Computed values

Crystal; Space group; System; Theory; Remark; Result
Ca₂MgHgP₄; No. 119; -; SOGGA; -; density of states within about 0.2 eV of the Fermi level 0.213 states/eV per atom
Ca3RhCu; P21/m; -; r²SCAN; -; density of states within about 0.2 eV of the Fermi level 0.370 states/eV per atom
HfRuGe; P-62m; -; r2SCAN-L; -; density of states within about 0.2 eV of the Fermi level 0.392 states/eV per atom
Ru₃GaC; No. 221; -; GGA-PBEsol; -; "density of states within about 0.2 eV of the Fermi level 1.005 states/eV per atom; shear modulus (Hill average) 135.3 GPa; Young's modulus (Hill average) 348.9 GPa; elastic constant C11 544.6 GPa; elastic constant C12 142.0 GPa; elastic constant C44 103.2 GPa"
ZrPt₆Cu; No. 123; -; vdW-DF-C09; -; density of states within about 0.2 eV of the Fermi level 0.876 states/eV per atom
Mn₂CSb; No. 194; -; HISS; doubtful: it relaxed to a cell whose proportions differ from the given one's by over 8%; "density of states within about 0.2 eV of the Fermi level 0.285 states/eV per atom; spin polarisation near the Fermi level 63.46 %; largest spin moment on one atom 4.219 μB"
Ta₈Co; No. 139; -; r2SCAN+rVV10; -; density of states within about 0.2 eV of the Fermi level 0.854 states/eV per atom
MoIrRu₃Ni₃; No. 115; with the lattice vectors of MoIrCo₃Ni₃; r²SCAN; -; density of states within about 0.2 eV of the Fermi level 1.002 states/eV per atom
NiAs-type VS; P63/mmc; at 7.5 GPa; AM05; -; "density of states within about 0.2 eV of the Fermi level 0.658 states/eV per atom; mean Fermi velocity 4.057 10⁵ m/s"
BaSrAgCuO₄; No. 47; [100], [001] shear strain component = +3.6%; GGA-PBEsol; -; "density of states within about 0.2 eV of the Fermi level 0.176 states/eV per atom; energy relative to the unstrained cell 2.462 meV/atom; shear stress 1.501 GPa"
Li₃In; No. 139; with the lattice vectors of Pd₃In; LDA+SOC; -; "density of states within about 0.2 eV of the Fermi level 0.366 states/eV per atom; mean Fermi velocity 8.270 10⁵ m/s"
V₂B; No. 140; -; HSE; -; density of states within about 0.2 eV of the Fermi level 0.392 states/eV per atom
AgAu₃In; No. 2; -; MS-PBEl; doubtful; density of states within about 0.2 eV of the Fermi level 0.284 states/eV per atom
Pt5PdZn4; P4/mmm; -; DFT-LDA; -; density of states within about 0.2 eV of the Fermi level 0.439 states/eV per atom
AlB2-type TaB₂; -; -; GGA-PBEsol; -; "density of states within about 0.2 eV of the Fermi level 0.326 states/eV per atom; mean Fermi velocity 8.862 10⁵ m/s"
TiRhCoPb; No. 216; -; revTPSS; not the ground state; "density of states within about 0.2 eV of the Fermi level 0.311 states/eV per atom; mean Fermi velocity 2.355 10⁵ m/s; spin polarisation near the Fermi level 57.08 %; largest spin moment on one atom 1.459 μB"
Ni2GeSi; P21/m; +1% biaxial strain in the (001) plane; LAK; -; density of states within about 0.2 eV of the Fermi level 0.252 states/eV per atom
TaCo₄Al₅; No. 123; -; DFT-LDA; -; density of states within about 0.2 eV of the Fermi level 0.502 states/eV per atom
PtNb₂S₆; No. 12; at a pressure of 4.5 GPa; rev-vdW-DF2; -; density of states within about 0.2 eV of the Fermi level 0.162 states/eV per atom
CoPt₄Zn; No. 123; -; r²SCAN; -; "density of states within about 0.2 eV of the Fermi level 0.595 states/eV per atom; spin polarisation near the Fermi level -39.72 %; largest spin moment on one atom 2.247 μB; orbital moment of the most magnetic element 0.060 μB"
orthorhombic Ti₃Sn; -; -; r²SCAN; -; density of states within about 0.2 eV of the Fermi level 0.890 states/eV per atom
BaPb₅; No. 191; -; GGA-PBEsol; -; density of states within about 0.2 eV of the Fermi level 0.475 states/eV per atom
Sr₃MoS₆; No. 12; -; vdW-DF3-opt2; -; density of states within about 0.2 eV of the Fermi level 0.312 states/eV per atom
HfZr₂CoNi₂Al₃; No. 38; (001) biaxial strain, ε = +1%; r2SCAN+SOC; -; "density of states within about 0.2 eV of the Fermi level 0.631 states/eV per atom; energy relative to the unstrained cell 2.243 meV/atom; mean in-plane stress, positive in tension 2.291 GPa"
RbAg3Br6; Cmmm; -; GGA-PBEsol; -; density of states within about 0.2 eV of the Fermi level 0.354 states/eV per atom
L10 TiRh; -; -; r²SCAN; doubtful: the average over energy may be far from the value at the Fermi level itself, and can even change the other way; density of states within about 0.2 eV of the Fermi level 1.173 states/eV per atom
Ba2FePtO6; Fm-3m; -; r²SCAN; -; "density of states within about 0.2 eV of the Fermi level 0.338 states/eV per atom; spin polarisation near the Fermi level -91.28 %; largest spin moment on one atom 3.958 μB"
YFeIrSi₂; No. 119; -; HISS+SOC; -; density of states within about 0.2 eV of the Fermi level 0.260 states/eV per atom
Sr₃MnO; No. 221; -; r2SCAN+SOC; -; "density of states within about 0.2 eV of the Fermi level 0.744 states/eV per atom; largest spin moment on one atom 4.489 μB; largest orbital moment on one atom, in size 0.001 μB"
CoNi3SiGe; P3m1; -; DFT-LDA; -; density of states within about 0.2 eV of the Fermi level 0.571 states/eV per atom
Ti2PtTe6; C2/m; at 6 GPa; DFT-LDA; -; density of states within about 0.2 eV of the Fermi level 0.602 states/eV per atom
Mo₂Ag₃Co₃; No. 38; -; OFR2; doubtful; "density of states within about 0.2 eV of the Fermi level 0.959 states/eV per atom; spin polarisation near the Fermi level -0.33 %; largest spin moment on one atom 1.035 μB"